compound, space group, theory, polycrystalline shear modulus in the Voigt-Reuss-Hill approximation [GPa], Young's modulus E in the Hill approximation [GPa], isotropic Poisson ratio (VRH), longitudinal wave speed c_L in a polycrystal [km/s], S-wave velocity of the polycrystalline material [km/s], elastic Debye temperature θ_D [K]
BaEuAg2Cu2Ge4, "C222, no. 21", SevenNet-0 (machine-learned potential), 18.05, 49.53, 0.372, 3.473, 1.570, 191.3